First-principles data

r²SCAN+rVV10 run on intermetallic RaMg2Bi2 [No. 164] finished: lowest energy change on exchanging the positions of two dissimilar atoms = 3.19 eV
r²SCAN run on Heusler Co2ZrSn finished: lowest energy change on exchanging the positions of two dissimilar atoms = 2.88 eV
r²SCAN run on L21 Co2VAl finished: lowest energy change on exchanging the positions of two dissimilar atoms = 1.02 eV
r²SCAN+rVV10 run on Ag3TaTe4 [P-43m] finished: lowest energy change on exchanging the positions of two dissimilar atoms = 2.52 eV
r²SCAN run on Ag3VS4 [Pmn21] finished: lowest energy change on exchanging the positions of two dissimilar atoms = 3.08 eV
r²SCAN+rVV10 run on NaTaTe2 [P21/m] finished: lowest energy change on exchanging the positions of two dissimilar atoms = 3.39 eV
r²SCAN+rVV10 run on intermetallic Li2ThBi2 [No. 164] finished: lowest energy change on exchanging the positions of two dissimilar atoms = 2.71 eV
r²SCAN run on Heusler Ru2FeSn finished: lowest energy change on exchanging the positions of two dissimilar atoms = 1.09 eV
r²SCAN+rVV10 run on intermetallic BaMg2Bi2 [No. 164] finished: lowest energy change on exchanging the positions of two dissimilar atoms = 2.99 eV